Simulation summary

Formula & Symmetry & System & Method & Remark & Result \\
\hline
rhombohedral indium aluminum sulfide InAlS$_3$ & #161 & under biaxial strain of -1% in the (0001) plane & MACE-MPA-0 (machine-learned potential) & - & energy relative to the unstrained cell 2.147 meV/atom; mean in-plane stress, positive in tension -1.755 GPa \\
cubic Mn-Co-Zn-In compound Mn$_4$Co$_8$ZnIn$_3$ & #221 & under biaxial strain of -1% in the (110) plane & DFT-r2SCAN & doubtful & energy relative to the unstrained cell 2.038 meV/atom; mean in-plane stress, positive in tension -2.858 GPa \\
trigonal Cd$_6$S$_2$SeTe$_3$ & #156 & under biaxial strain of -2.4% in the (10$\bar{1}$0) plane, other dimensions fixed & SOGGA11 & - & energy relative to the unstrained cell 12.48 meV/atom; mean in-plane stress, positive in tension -2.102 GPa \\
Pb2SeS & P4/mmm & +3% shear strain between [001] and [110] & DFT-r2SCAN & - & energy relative to the unstrained cell 1.503 meV/atom; shear stress 0.572 GPa \\
tetragonal titanium niobium nitride TiNbN$_2$ & #123 & under biaxial strain of -1.6% in the (001) plane & DFT-PBEsol & doubtful & energy relative to the unstrained cell 12.27 meV/atom \\
hexagonal vanadium monoselenide & #194 & under biaxial strain of +1% in the (0001) plane & PET-OMat-S (machine-learned potential) & not the ground state & energy relative to the unstrained cell 1.688 meV/atom; mean in-plane stress, positive in tension 1.391 GPa \\
orthorhombic BaAg$_2$SiSe$_2$Te$_2$ & #42 & +3% [001] uniaxial strain, lateral dimensions fixed & SOGGA & - & energy relative to the unstrained cell 2.606 meV/atom; uniaxial stress, positive in tension 1.044 GPa \\
C6H9N3S2 & P21 & +2.4% biaxial strain in the (001) plane, other dimensions held & r2SCAN+D3(BJ)-ATM & - & energy relative to the unstrained cell 0.539 meV/atom; mean in-plane stress, positive in tension 0.325 GPa \\
α-lead dioxide & #60 & +1.6% [001] uniaxial strain, lateral dimensions fixed & DFT-PBEsol & - & energy relative to the unstrained cell 1.634 meV/atom; uniaxial stress, positive in tension 2.825 GPa \\
2H-WS2 & P63/mmc & +2.4% shear strain between [1-100] and [0001] & r2SCAN+D3(BJ) & - & energy relative to the unstrained cell 0.539 meV/atom; shear stress 0.393 GPa \\
orthorhombic PtCuPTe$_2$ & #36 & under biaxial strain of +1% in the (100) plane & PET-OMat-S (machine-learned potential) & - & energy relative to the unstrained cell 1.583 meV/atom; mean in-plane stress, positive in tension 1.175 GPa \\
orthorhombic TiTaPt$_2$AlCu$_3$ & #25 & under biaxial strain of -3% in the (001) plane & MACE-MPA-0 (machine-learned potential) & - & energy relative to the unstrained cell 14.35 meV/atom; mean in-plane stress, positive in tension -5.553 GPa \\
BeHg3S4 & P-43m & +1.2% biaxial strain in the (001) plane & PET-OMat-S (machine-learned potential) & - & energy relative to the unstrained cell 1.277 meV/atom; mean in-plane stress, positive in tension 0.720 GPa \\
COSe & R3m & +1.5% biaxial strain in the (10-10) plane & r2SCAN+D3(BJ) & - & energy relative to the unstrained cell 0.610 meV/atom; mean in-plane stress, positive in tension 0.256 GPa \\
Sr3Ca3HfO8 & C2/m & -1% uniaxial strain along [001] & DFT-r2SCAN & - & energy relative to the unstrained cell 0.868 meV/atom; uniaxial stress, positive in tension -1.587 GPa \\
Na2ScBiSe2S2 & P2/m & +1.5% biaxial strain in the (001) plane & SevenNet-0+D3(BJ) (machine-learned potential) & - & energy relative to the unstrained cell 2.690 meV/atom; mean in-plane stress, positive in tension 1.238 GPa \\